Calculated properties

With GGA-PBEsol, we obtain for the (100) face of TiVGe$_2$Si$_2$ (space group C2) (6.3 Å film) a density of states N(E) averaged over approximately E$_F$ ± 0.2 eV of 0.697 states/eV per atom.
With GGA-PBEsol, we obtain for the (010) face of zirconium ruthenium silicide ZrRuSi$_2$ (space group Pmc2$_1$) (7.1 Å film) a density of states N(E) averaged over approximately E$_F$ ± 0.2 eV of 0.847 states/eV per atom.
Calculations on the (010) face of cobalt nickel silicide CoNiSi$_2$ (space group Pmc2$_1$) (17.3 Å film) with GGA-PBEsol yield a density of states N(E) averaged over approximately E$_F$ ± 0.2 eV of 0.417 states/eV per atom.
With PBE+D3(BJ), we obtain for a sheet of 3R-NbS2 (space group R3m) (5 layers) a density of states N(E) averaged over approximately E$_F$ ± 0.2 eV of 0.854 states/eV per atom.
With GGA-PBE, we obtain for the (110) face of Zr$_5$CN$_4$ (space group I4/mmm) (9.2 Å film) a density of states N(E) averaged over approximately E$_F$ ± 0.2 eV of 0.331 states/eV per atom.
With GGA-PBE, we obtain for the (0001) face of intermetallic W$_3$Mo (space group R-3m) (5.5 Å film) a density of states N(E) averaged over approximately E$_F$ ± 0.2 eV of 0.977 states/eV per atom.
With GGA-PBE, we obtain for the (010) surface of ZrTa3C4 (space group P21/m) (8.0 Å film) a density of states N(E) averaged over approximately E$_F$ ± 0.2 eV of 0.378 states/eV per atom.
Calculations on a (100) film of AgIn (about 7 Å thick (on the ordered crystal's own axes), with Sn for the outermost In) with rev-vdW-DF2 (remark: doubtful: this method may have relaxed the cell to another structure than the given one) yield a density of states N(E) averaged over approximately E$_F$ ± 0.2 eV of 0.416 states/eV per atom.